Calculated properties

Mo3Si (Pm-3n), Ar migration by the interstitial mechanism, at the highest saddle for diffusion in three dimensions, Ar next to 1 Si and 4 Mo by r2SCAN (remark: rough, from a coarse k-mesh) → relaxation volume 23.6 Å^3
silicon carbodiimide nitride (Si2CN4) (Aea2, #41), substitutional Fe on the Si site (Fe_Si), μ_Fe − μ_Fe(elemental) = -0.31 eV, μ_Si − μ_Si(elemental) = -2.98 eV by r2SCAN with HSE06 band edges (remark: the host itself is unstable; the chemical potentials are unsure; an unsure finite-size correction; not checked against measurements) → charge-state -3 formation energy (EF at the VB maximum) 14.39 eV
α-cristobalite SiO2(101) with 4.9 single silanols per nm², band of the antisymmetric Si-O stretch of O bonded to two Si (one mode per cell) at the reacting site after the step O-H* + SiMe3(NC4H8) → O-SiMe2(NC4H8)* + CH4, 1.6 nm² cell by r2SCAN+rVV10 (remark: such values missed their lab check in r2SCAN+rVV10; the product may have lower forms) → harmonic frequency 1123 cm^-1, harmonic wavenumber ν̃ of the deuterated analogue (D instead of H) 1119 cm^-1
amorphous indium zinc oxide with an atomic In:Zn ratio of 1:2, Zn atom (bonded to 4 O; 3.19 Å from the defect) at an O vacancy (charge +2; the missing O was bonded to 3 In and 1 Zn; nearest metals In at 2.2 Å, Zn at 2.2 Å, In at 2.5 Å, In at 2.5 Å and Zn at 3.2 Å) by HSE06 on r2SCAN geometries (remark: such values missed their lab check; a learned potential made the glass; includes a lasting rearrangement of the glass) → C_Q(⁶⁷Zn) -20.0 MHz
aqueous H2PO4⁻ scission of the Si-O bond of Si(OH)2-O within the cyclic cluster Si(OH)2O(SiH2O)4, a SiO2 model, 3 additional explicit water molecules, 1 M etchant, associative mechanism by LC-ωPBE-D3(BJ)/SMD//B3LYP-D4 (remark: this method missed its lab check) → ΔG‡ at 25 °C (maximum rise in G from the reactants or any prior minimum) 44.0 kJ mol⁻¹, log10 of the Eyring rate constant per bond (s⁻¹) at 25 °C and 1 M etchant 5.1
monoclinic hafnium dioxide (P2_1/c, #14), Fe at an interstitial site (Fe_i), most favourable atomic arrangement for each defect charge by HSE06 (remark: the supercell may bias an open shell's anisotropy; not checked against measurements) → (+3/+2) charge transition level above the VBM at -1.5% hydrostatic volume change 1.802 eV, (+3/+2) charge transition level above the VBM at +1.5% hydrostatic volume change 1.825 eV, CTL (+3/+2) referenced to the valence band edge, -2% in-plane biaxial strain on (001) 1.825 eV, CTL (+3/+2) referenced to the valence band edge, +2% in-plane biaxial strain on (001) 1.853 eV, (+3/+2) charge transition level above the VBM at -1% strain under uniaxial stress along [100] 1.799 eV, (+3/+2) charge transition level above the VBM at +1% strain under uniaxial stress along [100] 1.816 eV
amorphous HfO2 on amorphous SiO2, O atom (bonded to 3 Hf at 2.05 to 2.37 Å; 5.3 Å from the defect's centre; 2.5 Å into the amorphous HfO2 from the interface) at interstitial H (charge -1; 1.8 Å into the amorphous SiO2 from the interface) in a stack by HSE06 ΔSCF (remark: atoms' shifts narrowly missed their lab check; one small model of the interface) → O 1s CLS vs. mean BE inside defect-free a-HfO2 -0.03 eV
bare m-ZrO2(001) surface, surface Zr atom (bonded to 5 O, and to O of the adsorbate; 0.9 Å below the adsorbate-free surface's top heavy atom) beside reacted MeOH (split into CH3O (on Zr) and H (on O)), surface concentration Γ = 0.93 nm⁻² by r2SCAN ΔSCF on r2SCAN+rVV10 geometries (remark: its lab check passed, but had no case like this; the surface is metastable, as it has a lower form; other products may be lower; less sure for a transition metal in a compound) → ΔBE(Zr 3d5/2) vs. the substrate peak -0.01 eV, initial-state contribution to the Zr 3d5/2 core-level shift relative to the substrate peak -0.13 eV, Zr 3d5/2 core-level shift from the substrate line (final-state part only) 0.12 eV